First-principles data

compound	symmetry	case	theory	remark	result
gamma AlTi(101) slab	-	11.5 Å thin film	DFT-r2SCAN	-	density of states within about 0.2 eV of the Fermi level 1.061 states/eV per atom
trigonal S₂V	P3̄m1	atomically thin sheet, 3 ML	r2SCAN+rVV10	-	density of states within about 0.2 eV of the Fermi level 0.737 states/eV per atom
Cu	-	(0001) thin film, approximately 14 Å thick, with Ag on the outermost Cu sites	DFT-PBE	-	density of states within about 0.2 eV of the Fermi level 0.294 states/eV per atom
RbFe2As2	I4/mmm	(101) surface, 7.2 Å film	DFT-PBE	-	density of states within about 0.2 eV of the Fermi level 0.746 states/eV per atom; spin polarisation near the Fermi level -49.85 %; largest spin moment on one atom 2.202 μB
monoclinic CoCu(001) slab	P2/m	22.3 Å thin film	DFT-PBE	-	density of states within about 0.2 eV of the Fermi level 0.938 states/eV per atom; spin polarisation near the Fermi level -64.24 %; largest spin moment on one atom 1.671 μB
tetragonal CuPt	P4mm	-	DFT-PBE	-	density of states within about 0.2 eV of the Fermi level 0.740 states/eV per atom
CuAl2-type Ta2Ni	I4/mcm	(101) surface, 7.7 Å film	DFT-r2SCAN	-	density of states within about 0.2 eV of the Fermi level 1.109 states/eV per atom
In₃Sc	-	(111) thin film, approximately 13 Å thick, with Al on the outermost In sites	DFT-PBEsol	-	density of states within about 0.2 eV of the Fermi level 0.516 states/eV per atom
orthorhombic Cr₂Si₆Ti(001) slab	C222	19.0 Å thin film	DFT-PBE	doubtful	density of states within about 0.2 eV of the Fermi level 0.598 states/eV per atom
CaLaCd2	Fm-3m	(110) surface, 5.4 Å film	DFT-PBEsol	-	density of states within about 0.2 eV of the Fermi level 0.717 states/eV per atom
trigonal Al₂C₂TiV₃(112̄0) slab	P3m1	4.4 Å thin film	DFT-PBEsol	-	density of states within about 0.2 eV of the Fermi level 0.560 states/eV per atom
monoclinic Ag₂CuSn(010) slab	P2₁/m	4.6 Å thin film	DFT-r2SCAN	doubtful	density of states within about 0.2 eV of the Fermi level 0.493 states/eV per atom
tetragonal C₂Y(100) slab	-	9.1 Å thin film	DFT-r2SCAN	doubtful	density of states within about 0.2 eV of the Fermi level 0.344 states/eV per atom
orthorhombic PdSi₂Ti	Pmn2₁	-	DFT-PBEsol	-	density of states within about 0.2 eV of the Fermi level 0.421 states/eV per atom
RhPb2	I4/mcm	(101) surface, 11.0 Å film	DFT-PBEsol	-	density of states within about 0.2 eV of the Fermi level 0.632 states/eV per atom
cubic PY(001) slab	Fm3̄m	16.8 Å thin film	PBE+SOC	-	density of states within about 0.2 eV of the Fermi level 0.093 states/eV per atom
monoclinic Si₆TaW₂(100) slab	C2/m	4.0 Å thin film	DFT-r2SCAN	-	density of states within about 0.2 eV of the Fermi level 0.781 states/eV per atom
Pb	-	(0001) thin film, approximately 15 Å thick, with Ge on the outermost Pb sites	DFT-PBE	-	density of states within about 0.2 eV of the Fermi level 0.547 states/eV per atom
tetragonal CaFe₂P₂	I4/mmm	-	vdW-DF	-	density of states within about 0.2 eV of the Fermi level 0.407 states/eV per atom
tetragonal LaScTe	P4/nmm	-	DFT-r2SCAN	-	density of states within about 0.2 eV of the Fermi level 0.816 states/eV per atom
hexagonal close-packed La(0001) slab	-	12.1 Å thin film	DFT-PBE	doubtful: the average over energy may be far from the value at the Fermi level itself, and can even change the other way	density of states within about 0.2 eV of the Fermi level 2.050 states/eV per atom
monoclinic IrRu(100) slab	C2/m	4.4 Å thin film	DFT-r2SCAN	-	density of states within about 0.2 eV of the Fermi level 1.419 states/eV per atom
tetragonal CuNiTi	I4mm	-	DFT-PBE	-	density of states within about 0.2 eV of the Fermi level 0.453 states/eV per atom; mean Fermi velocity 3.632 10⁵ m/s
NbNi3	Pmmn	(100) surface, 4.2 Å film	DFT-PBEsol	-	density of states within about 0.2 eV of the Fermi level 0.931 states/eV per atom
L10-ordered GaMn	-	-	DFT-PBEsol	-	density of states within about 0.2 eV of the Fermi level 0.462 states/eV per atom; mean Fermi velocity 5.264 10⁵ m/s; spin polarisation near the Fermi level -26.40 %; largest spin moment on one atom 2.374 μB
ZrTiVN3	P3m1	-	DFT-PBEsol	-	density of states within about 0.2 eV of the Fermi level 0.494 states/eV per atom; shear modulus (Hill average) 173.5 GPa; Young's modulus (Hill average) 434.7 GPa; elastic constant C11 498.5 GPa; elastic constant C12 153.2 GPa; elastic constant C13 214.1 GPa
tetragonal CoFeNi(100) slab	I4mm	4.9 Å thin film	revPBE	-	density of states within about 0.2 eV of the Fermi level 1.178 states/eV per atom; spin polarisation near the Fermi level -70.21 %; largest spin moment on one atom 2.904 μB
orthorhombic CoGe₂Pd(100) slab	Pmn2₁	6.8 Å thin film	DFT-r2SCAN	-	density of states within about 0.2 eV of the Fermi level 0.521 states/eV per atom
monoclinic MoPtS₃Se	Pm	-	optB88-vdW	-	density of states within about 0.2 eV of the Fermi level 0.307 states/eV per atom; largest spin moment on one atom 0.117 μB
hexagonal GaSe	P6₃/mmc	-	PW91	-	density of states within about 0.2 eV of the Fermi level 0.300 states/eV per atom; mean Fermi velocity 7.964 10⁵ m/s
W3Re	Immm	(010) surface, 8.9 Å film	DFT-r2SCAN	-	density of states within about 0.2 eV of the Fermi level 0.868 states/eV per atom
B27 SiTi(010) slab	-	7.3 Å thin film	DFT-PBEsol	-	density of states within about 0.2 eV of the Fermi level 0.697 states/eV per atom